compound & system & functional & remark & result \\
\hline
the aqueous cleavage of the Ti-O bond of Ti(OH)3-OTi(OH)3 (a cluster model of TiO2) by oxalic acid & 3 further explicit waters, etchant at 1 mol/L, a path on which the metal first binds the new group & r²SCAN-D4/SMD//B3LYP-D4 & this method missed its lab check; no saddle was found, so a constrained structure stands in for it; includes the metal's uptake of water; the metal may hold too few waters; forms with a further bridge, which can be much lower, were left out & ΔG‡(TS2) with respect to the separated reactants for Ti–O bond formation at 25 °C -4.3 kJ/mol \\
H3O⁺-mediated Si–N hydrolysis in the SiN_x cluster model Si(NH2)3-NH2 in aqueous acid & with 6 extra explicit water molecules and 1 M etchant, via an associative route & LC-ωPBE-D3(BJ)/SMD//B3LYP-D4 & this method missed its lab check; in ωB97M-V/SMD it lies below a neighboring minimum, so is no barrier from that side & Gibbs free energy change from the isolated reactants to the second transition state (hydrogen transfer) at 25 °C -23.7 kJ/mol; free energy of the third transition state (2 hydrogen transfers) relative to the isolated reactants at 25 °C -23.1 kJ/mol \\
Si–N bond cleavage in the silicon nitride cluster model SiH(OH)2-NHSiH3 by two HF molecules in aqueous solution & extra explicit H2O: 3, etchant: 1 mol/L, preassociated, mechanism: associative & DLPNO-CCSD(T)/CBS//B3LYP-D4 plus ωB97M-V/SMD solvation & this method missed its lab check; in ωB97M-V/SMD it lies below a neighboring minimum, so is no barrier from that side & G(TS2) − G(separated reactants) for the Si–N bond-breaking step at 25 °C -11.9 kJ/mol \\
HF2⁻ attack on a SiF3-NHBH2 cluster representing SiBN with Si–N bond rupture in aqueous medium & with 3 extra explicit water molecules and 1 M etchant, via an associative route & ωB97M-V/C-PCM//B3LYP-D4 & this method missed its lab check; in ωB97M-V/SMD it lies below a neighboring minimum, so is no barrier from that side & Gibbs free energy change from the isolated reactants to the second transition state (hydrogen transfer) at 25 °C 35.9 kJ/mol; Gibbs energy of the third transition state relative to the separated reactants (Si-O forms and Si-N breaks, 25 °C) 32.7 kJ/mol \\
the aqueous cleavage of the Si-Cl bond of SiH(SiH3)2-Cl (a cluster model of silicon after a halogen's etch) by HF2⁻ & 3 further explicit waters, etchant at 1 mol/L, associative path & r²SCAN-D4/SMD//B3LYP-D4 & this method missed its lab check; no saddle was found, so a constrained structure stands in for it & G(TS2) − G(separated reactants) for the Si–Cl bond-breaking step at 25 °C -3.4 kJ/mol \\
OH⁻ attack on a Si(GeH3)(OH)2-GeH3 cluster representing SiGe with Si–Ge bond rupture in aqueous medium & no further explicit waters, etchant at 1 mol/L, associative path & PBE0-D3(BJ)/SMD//B3LYP-D4 & this method missed its lab check; in ωB97M-V/SMD it lies below a neighboring minimum, so is no barrier from that side; with so few waters the separated reactants lie too high, so the etchant seems too reactive & G(TS2) − G(separated reactants) for the Si–Ge bond-breaking step at 25 °C -53.6 kJ/mol \\
aqueous cleavage of the Ge-Si bond of Ge(OH)2-Si on an edge of a ten-atom cage cut from silicon and capped with H, as on a (100) face, with Si elsewhere (a cluster model of SiGe) by F⁻ & with 3 extra explicit water molecules and 1 M etchant, via an associative route & PBE0-D3(BJ)/SMD//B3LYP-D4 & this method missed its lab check; no saddle was found, so a constrained structure stands in for it & G(TS2) − G(separated reactants) for the Ge–Si bond-breaking step at 25 °C 102.1 kJ/mol \\
Ge–Ge scission by HF in aqueous media (germanium modeled as the Ge(GeH3)(OH)2–GeH3 cluster) & 2 additional explicit water molecules, 1 M etchant, direct pathway without adduct formation & PBE0-D3(BJ)/SMD//B3LYP-D4 & this method missed its lab check; in ωB97M-V/SMD it lies below a neighboring minimum, so is no barrier from that side & Gibbs free energy change from the isolated reactants to the second transition state (hydrogen transfer) at 25 °C 121.3 kJ/mol \\